PET-OMAD-S (machine-learned potential) run on ZrN [P-62m], +2.4% biaxial strain in the (0001) plane, other dimensions held finished: strain-induced change in total energy = 21.69 meV/atom, mean in-plane stress (negative in compression) = 10.78 GPa
r²SCAN run on Rb2Sc2F4Br3Cl [I4mm], -3% biaxial strain in the (001) plane finished: strain-induced change in total energy = 19.69 meV/atom, mean in-plane stress (negative in compression) = -4.520 GPa
LDA run on ZrSe2 [R-3m], +1.5% biaxial strain in the (0001) plane finished: strain-induced change in total energy = 4.361 meV/atom, mean in-plane stress (negative in compression) = 1.913 GPa
r²SCAN+D3(BJ)-ATM run on Cu2HgSnTe4 [I-42m], +2.25% biaxial strain in the (001) plane, other dimensions held finished: strain-induced change in total energy = 9.702 meV/atom, mean in-plane stress (negative in compression) = 2.202 GPa
r²SCAN run on Hf4SnPbAs6 [I-42m], +0.8% biaxial strain in the (100) plane finished: strain-induced change in total energy = 2.113 meV/atom, mean in-plane stress (negative in compression) = 1.965 GPa
PET-OMat-S+D3(BJ) (machine-learned potential) run on 2H-SnS2 [P-3m1], +1.2% shear strain between [0001] and [11-20] finished: strain-induced change in total energy = 0.083 meV/atom, shear stress = 0.104 GPa
MACE-MPA-0 (machine-learned potential) run on cubic perovskite CsYbCl3 [Pm-3m], +0.8% uniaxial strain along [110] finished: strain-induced change in total energy = 0.233 meV/atom, uniaxial normal stress (compression negative) = 0.288 GPa
PET-OMat-S (machine-learned potential) run on ordered ZnS0.5Te0.5 [R3m], +1.8% shear strain between [0001] and [1-100] finished: strain-induced change in total energy = 0.522 meV/atom, shear stress = 0.390 GPa
r²SCAN run on Mg4SSe2Te [P-4m2], +0.8% uniaxial strain along [110] finished: strain-induced change in total energy = 0.167 meV/atom, uniaxial normal stress (compression negative) = 0.251 GPa
PBEsol+D3 run on zinc-blende ZnS [F-43m], -0.5% biaxial strain in the (111) plane finished: strain-induced change in total energy = 0.648 meV/atom, mean in-plane stress (negative in compression) = -0.863 GPa
LDA run on HfZrN2O [I4mm], +1.5% uniaxial strain along [110] finished: strain-induced change in total energy = 2.791 meV/atom, uniaxial normal stress (compression negative) = 3.539 GPa
Hartree-Fock run on SnTaNbO6 [Cm], -1% biaxial strain in the (001) plane (remark: doubtful: it relaxed to a cell whose proportions differ from the given one's by over 8%) finished: strain-induced change in total energy = 1.992 meV/atom, mean in-plane stress (negative in compression) = -1.959 GPa
LDA run on SrSiO3 [Pm-3m], -2.4% uniaxial strain along [110], other dimensions held finished: strain-induced change in total energy = 9.185 meV/atom, uniaxial normal stress (compression negative) = -13.14 GPa
optPBE-vdW run on AlB2N3 [P3m1], -0.5% uniaxial strain along [11-20] finished: strain-induced change in total energy = 0.298 meV/atom, uniaxial normal stress (compression negative) = -2.369 GPa
SevenNet-0 (machine-learned potential) run on MnRh2Al3 [P4/mmm], +0.75% biaxial strain in the (001) plane finished: strain-induced change in total energy = 0.614 meV/atom, mean in-plane stress (negative in compression) = 1.019 GPa
r²SCAN run on BSi2P [I-42d], -1.2% uniaxial strain along [100] finished: strain-induced change in total energy = 1.398 meV/atom, uniaxial normal stress (compression negative) = -2.409 GPa
WC run on zinc-blende AlAs [F-43m], +3.6% shear strain between [001] and [110] finished: strain-induced change in total energy = 4.751 meV/atom, shear stress = 1.845 GPa
r²SCAN run on halite (NaCl), +1.6% biaxial strain in the (110) plane finished: strain-induced change in total energy = 1.559 meV/atom, mean in-plane stress (negative in compression) = 0.894 GPa
AM05 run on Ca2MgN2 [C2/m], -1% biaxial strain in the (001) plane finished: strain-induced change in total energy = 1.739 meV/atom, mean in-plane stress (negative in compression) = -1.576 GPa
Stillinger-Weber (force field) run on Cd2Zn3S3Se2 [Imm2], +1% biaxial strain in the (010) plane finished: strain-induced change in total energy = 1.865 meV/atom, mean in-plane stress (negative in compression) = 1.293 GPa
r²SCAN run on InAl2PAs2 [I-4m2], -2% uniaxial strain along [110] finished: strain-induced change in total energy = 2.165 meV/atom, uniaxial normal stress (compression negative) = -1.420 GPa
PET-OMat-S+D3(BJ) (machine-learned potential) run on NaH2N [P-42_1m], -1.5% biaxial strain in the (001) plane, other dimensions held finished: strain-induced change in total energy = 1.054 meV/atom, mean in-plane stress (negative in compression) = -1.230 GPa
r²SCAN run on AlNbO4 [P2/c], -1% biaxial strain in the (100) plane finished: strain-induced change in total energy = 1.873 meV/atom, mean in-plane stress (negative in compression) = -2.966 GPa
PET-OMat-S+D3(BJ) (machine-learned potential) run on Al3PAs2 [P3m1], +2.4% biaxial strain in the (0001) plane finished: strain-induced change in total energy = 12.82 meV/atom, mean in-plane stress (negative in compression) = 3.808 GPa
PET-OMAD-S (machine-learned potential) run on Y6InBiO2 [Fm-3m], +1% uniaxial strain along [110], other dimensions held finished: strain-induced change in total energy = 0.971 meV/atom, uniaxial normal stress (compression negative) = 1.400 GPa
PET-OMat-S (machine-learned potential) run on CaAgRhH6 [F-43m], -1.5% uniaxial strain along [001] finished: strain-induced change in total energy = 0.455 meV/atom, uniaxial normal stress (compression negative) = -1.017 GPa
PET-OMat-S (machine-learned potential) run on B2PSb [R3m], +4.5% biaxial strain in the (11-20) plane, other dimensions held finished: strain-induced change in total energy = 54.17 meV/atom, mean in-plane stress (negative in compression) = 11.62 GPa
GGA-PBEsol run on fluorite CeO2, +0.5% biaxial strain in the (111) plane finished: strain-induced change in total energy = 0.392 meV/atom, mean in-plane stress (negative in compression) = 1.238 GPa
MS2 run on AlVO4 [F-43m], +2% biaxial strain in the (001) plane finished: strain-induced change in total energy = 3.730 meV/atom, mean in-plane stress (negative in compression) = 1.445 GPa
AM05 run on CsAuZnSe2 [Cmme], +2.25% shear strain between [001] and [100] finished: strain-induced change in total energy = 0.596 meV/atom, shear stress = 0.293 GPa
GGA-PBEsol run on BaWF6 [Fm-3m], -2% uniaxial strain along [001] finished: strain-induced change in total energy = 3.493 meV/atom, uniaxial normal stress (compression negative) = -2.661 GPa
r²SCAN+D3(BJ) run on PtCl3I [C2/m], +2.4% biaxial strain in the (001) plane, other dimensions held (remark: doubtful) finished: strain-induced change in total energy = 6.595 meV/atom, mean in-plane stress (negative in compression) = 1.646 GPa